Calculated properties

Within DFT (PBE), Ta7Co6B8 (P6/m, no. 175) is found to have a maximum spin magnetic moment on a single atom of 0.260 μ_B.